compound  system  method  remark  result
initially bare 4H-SiC(11-20), after adsorbing 29.8 O per nm²  reaction O(g) → O(surface), 1.07 nm² cell  r²SCAN+rVV10  this method missed its lab check on metals; a rebuilt layer, which a real surface needn't reach  mean reaction energy (from zero up to this coverage) -6.34 eV
Al$_{2}$O$_{3}$ (amorphous, initially bare) after O → S substitution at 2.7 nm⁻²  reaction O(surface) + 1/2 S2(g) → S(surface) + 1/2 O2(g), lateral cell area of 1.11 nm²  RPBE//r²SCAN+rVV10  not checked against measurements; a rebuilt layer, which a real surface needn't reach; one patch of a glass that a learned potential made  mean reaction energy (from zero up to this coverage) 1.71 eV
S-substituted monoclinic WO$_{3}$(001) (3.7 O/nm² replaced, initially bare surface)  reaction O(surface) + 1/2 S2(g) → S(surface) + 1/2 O2(g), lateral cell area of 1.08 nm²  r²SCAN+rVV10  not checked against measurements  mean reaction energy (from zero up to this coverage) 1.79 eV
I-covered InP(110) at a coverage of 1.4 I atoms/nm², starting from the clean surface  reaction HI(g) → I(surface) + 1/2 H2(g), lateral cell area of 1.47 nm²  rev-vdW-DF2//r²SCAN+rVV10  r2SCAN+rVV10 missed its lab check on metals  mean reaction energy (from zero up to this coverage) -1.08 eV
hydroxylated (0001) face of hexagonal-phase La$_{2}$O$_{3}$ in a rearranged configuration with OH, after exchanging 7.5 OH per square nanometer for bromine  reaction OH(surface) + HBr(g) → Br(surface) + H2O(g), lateral cell area of 1.20 nm²  HSE06//r²SCAN+rVV10  not checked against measurements; a rebuilt layer, which a real surface needn't reach  mean reaction energy (from 5.0 per nm² up to this coverage) -0.96 eV
bare buckled-dimer Ge(100), p(2×2) cell, following iodine adsorption to 7.8 × 10¹⁴ cm⁻²  reaction 1/2 I2(g) → I(surface), lateral cell area of 1.28 nm²  rev-vdW-DF2//r²SCAN+rVV10  r2SCAN+rVV10 missed its lab check on metals; a rebuilt layer, which a real surface needn't reach  mean reaction energy (from zero up to this coverage) -1.16 eV; mean reaction energy (from 6.2 per nm² up to this coverage) -0.31 eV
F-covered ZrN(100) at a coverage of 19.1 F atoms/nm², starting from the clean surface  reaction 1/2 F2(g) → F(surface), lateral cell area of 0.84 nm²  r²SCAN+rVV10  not checked against measurements; a rebuilt layer, which a real surface needn't reach; the slab may be too thin  mean reaction energy (from zero up to this coverage) -4.58 eV; mean reaction energy (from 14.3 per nm² up to this coverage) -4.04 eV
initially clean Ir(100) after adsorption of 6.8 O atoms per nm²  reaction H2O(g) → O(surface) + H2(g), lateral cell area of 1.18 nm²  RPBE//r²SCAN+rVV10  r2SCAN+rVV10 missed its lab check  mean reaction energy (from zero up to this coverage) 0.70 eV
initially adsorbate-free monoclinic ZrO$_{2}$(001) (restructured, HBr uptake of 11.2 molecules nm⁻²)  reaction HBr(g) → HBr(surface, split or whole), lateral cell area of 1.07 nm²  r²SCAN+rVV10  not checked against measurements; a rebuilt layer, which a real surface needn't reach  mean reaction energy (from zero up to this coverage) -1.25 eV; mean reaction energy (from 8.4 per nm² up to this coverage) -0.62 eV
initially clean Au(111) after adsorption of 4.6 Cl atoms per nm²  reaction 1/2 Cl2(g) → Cl(surface), lateral cell area of 0.87 nm²  r²SCAN+rVV10  this method missed its lab check  mean reaction energy (from zero up to this coverage) -1.29 eV; mean reaction energy (from 3.4 per nm² up to this coverage) -1.24 eV
reconstructed α-cristobalite SiO$_{2}$(101) with NH$_{2}$, after replacing 1.2 NH$_{2}$ per nm² by F  reaction NH2(surface) + HF(g) → F(surface) + NH3(g), lateral cell area of 1.63 nm²  rev-vdW-DF2//r²SCAN+rVV10  not checked against measurements; the surface is metastable, as it has a lower form  mean reaction energy (from zero up to this coverage) -0.77 eV; mean reaction energy (from 0.6 per nm² up to this coverage) -0.81 eV
Br-substituted GaN(0001) (2.9 NH$_{2}$ replaced per nm², top Ga initially 75% NH$_{2}$-capped and 25% NH$_{3}$-capped)  reaction NH2(surface) + 1/2 Br2(g) → Br(surface) + 1/2 N2(g) + H2(g), lateral cell area of 1.05 nm²  rev-vdW-DF2//r²SCAN+rVV10  not checked against measurements; a rebuilt layer, which a real surface needn't reach; the polar slab has an unscreened field  mean reaction energy (from zero up to this coverage) -0.68 eV
initially clean Nb(110) after adsorption of 3.3 S atoms per nm²  reaction S(g) → S(surface), lateral cell area of 0.92 nm²  RPBE//r²SCAN+rVV10  r2SCAN+rVV10 missed its lab check  mean reaction energy (from zero up to this coverage) -6.04 eV
Si(111)(2×2) + 7.8 Br/nm², adsorbed on the bare adatom–rest-atom surface  reaction HBr(g) → Br(surface) + 1/2 H2(g), lateral cell area of 1.53 nm²  HSE06//r²SCAN+rVV10  r2SCAN+rVV10 missed its lab check on metals; a rebuilt layer, which a real surface needn't reach  mean reaction energy (from zero up to this coverage) -1.58 eV
initially clean Rh(100) after adsorption of 13.9 N atoms per nm²  reaction N(g) → N(surface), lateral cell area of 1.15 nm²  rev-vdW-DF2//r²SCAN+rVV10  r2SCAN+rVV10 missed its lab check; a rebuilt layer, which a real surface needn't reach; r2SCAN+rVV10's magnetism here may be an artefact  mean reaction energy (from zero up to this coverage) -5.01 eV
initially clean Ru(0001) after adsorption of 7.9 I atoms per nm²  reaction HI(g) → I(surface) + 1/2 H2(g), lateral cell area of 0.76 nm²  RPBE//r²SCAN+rVV10  r2SCAN+rVV10 missed its lab check  mean reaction energy (from zero up to this coverage) -0.90 eV